DFT results

Formula  Space group  Case  Functional  Remark  Result
bare tetragonal SrTiO3(001), SrO-ended  -  ordered monolayer of the sulfonic acid C18H38O3S (R-SO3H → RSO3* + H*, R = octadecyl, H* on a surface anion), packing density 4.95 molecules/nm², 3 per supercell  rev-vdW-DF2  -  number of gauche bonds in the tails 0 per cell; mean number of bonds to the surface 3.67 per molecule; mean bond length from the molecule's O to the surface's Sr 2.70 Å
α-Al2O3  R-3c  C on Al's site next to Mg on Al's site, charge -1, spin 1/2, about C1 symmetry, nucleus: O with 1 C at 1.40 Å and 3 Al at 1.93 to 2.23 Å, 1.4 Å from the atom with the most spin  PBEsol on HSE06 geometries  -  isotropic ¹⁷O hyperfine coupling a -33.2 MHz; axial ¹⁷O hyperfine coupling b (A∥ = a + 2b) -11.9 MHz; quadrupole coupling eQVzz/h of ¹⁷O -8.87 MHz; net spin on the atom (in its Voronoi cell) 0.068 electrons
surface reaction H₂O₂(ads) → OOH(ads) + H(ads) on Cp-covered Rh(111) (1.9 Cp nm⁻²)  -  A = 1.57 nm²  r²SCAN+rVV10//rev-vdW-DF2  the same calculation in rev-vdW-DF2 missed its lab check on clean surfaces' barriers; the slab's lower magnetic state isn't used; a reactant or product has no intact minimum; the clean surface's value is doubtful; the clean surface's cell may differ in width; further bonds break past the saddle  energy of the transition state less that on the clean surface, both relative to the gas 0.10 eV
amorphous indium-zinc oxide (2:1 In:Zn)  -  O atom (bonded to 3 In and 1 Zn; 4.00 Å from the defect) at two interstitial H from a split H2 (charge 0; as one H on metal and a hydroxyl; the metals nearest to either H are Zn at 1.7 Å, In at 2.1 Å, In at 2.6 Å, In at 2.8 Å and In at 2.9 Å)  HSE06 on r²SCAN geometries  such values missed their lab check; a learned potential made the glass  quadrupole coupling C_Q of ¹⁷O 3.14 MHz